{"compound": "pair of bare Ru(0001) and, as its reference, amorphous TiO2 with 4.1 OH/nm²", "system": "initial uptake of tricarbonyl(trimethylenemethane)ruthenium after the inhibitor acetylacetone (enol) (100 Pa; a full layer wherever it stays), precursor at 10 Pa", "method": "transition-state theory on r2SCAN+rVV10 (no better than guessing on published processes)", "remark": "this method missed its lab check on sticking probabilities; first steps on ideal surfaces, not a film's selectivity; one patch of a glass that a learned potential made; the limits are for a further step that takes 1 s or no time; this approach missed its lab check on selectivity; uptake on Ru(0001) is rough", "lower bound on the orders of magnitude by which uptake is faster on Ru(0001) than on TiO2 at 150 °C": 5.5, "upper limit of the common logarithm of the uptake rate on Ru(0001) divided by that on TiO2, 150 °C": 8.4}